* LiLu2CuSe4 (R3m): HSE calculated smallest direct gap 2.61 eV, calculated energy gap including spin-orbit interaction 1.88 eV
* MgSc2Te4 (R-3m): HSE calculated smallest direct gap 2.33 eV
* rhombohedral KNaBa3Al6O12 (R-3m): r²SCAN calculated smallest direct gap 0.77 eV
* orthorhombic CsK2LiBaMg3F12 (Cmcm): HSE calculated smallest direct gap 7.32 eV